Calculated properties

Within r2SCAN, Zn4MoNb [#186] is found to have a D_calc of 8.80 g/cm³, a cohesive energy of 3.16 eV atom⁻¹ and a Fermi-level density of states of 0.306 per eV per atom.
MoSn2O4 [#1] was studied in r²SCAN+rVV10, where its D_calc equals 5.25 g/cm³, its formation energy with respect to competing phases equals 67 meV/atom and its cohesive energy equals 5.17 eV atom⁻¹.
Within r2SCAN, YCo3Si [P4/nmm] is found to have a D_calc of 6.55 g/cm³, a formation energy with respect to competing phases of 15 meV/atom, a cohesive energy of 5.01 eV atom⁻¹ and a Fermi-level density of states of 0.69 per eV per atom.
As measured, Ga2ZnS4 (defect chalcopyrite, I-4) has a density of 3.8 g/cm³ (structure assignment uncertain). Ga2ZnS4 [#164] was studied in r2SCAN, where its D_calc equals 4.02 g/cm³, its formation energy with respect to competing phases equals 235 meV/atom and its cohesive energy equals 3.37 eV atom⁻¹.
Within r²SCAN+rVV10, BiCuTiO4 [P3] is found to have a D_calc of 7.11 g/cm³, a formation energy with respect to competing phases of 86 meV/atom and a cohesive energy of 5.28 eV atom⁻¹.
Be4CaCN2 [#164] was studied in r2SCAN, where its D_calc equals 2.88 g/cm³, its formation energy with respect to competing phases equals 234 meV/atom and its cohesive energy equals 4.98 eV atom⁻¹.
Within r2SCAN, Mg4SrO5 [#59] (without spin polarization) is found to have a D_calc of 4.05 g/cm³ and a cohesive energy of 5.18 eV atom⁻¹.
Pb2Sb2Te3 [R-3m] was studied in rev-vdW-DF2, where its D_calc equals 6.58 g/cm³, its formation energy with respect to competing phases equals 151 meV/atom and its Fermi-level density of states equals 0.05 per eV per atom.
Within r2SCAN, WIn4O5 [#164] is found to have a D_calc of 8.21 g/cm³, a formation energy with respect to competing phases of 278 meV/atom, a cohesive energy of 4.46 eV atom⁻¹ and a Fermi-level density of states of 0.24 per eV per atom.
Be2WC2 [#164] was studied in r2SCAN, where its D_calc equals 9.16 g/cm³, its formation energy with respect to competing phases equals 186 meV/atom, its cohesive energy equals 6.22 eV atom⁻¹ and its Fermi-level density of states equals 0.20 per eV per atom.
Be7Zn7Se10S4 [#43] was studied in r2SCAN, where its D_calc equals 4.52 g/cm³, its formation energy with respect to competing phases equals 40 meV/atom and its cohesive energy equals 3.58 eV atom⁻¹.
Within r²SCAN+U, FeCsO2 [#64] is found to have a D_calc of 4.63 g/cm³ and a formation energy with respect to competing phases of 22 meV/atom.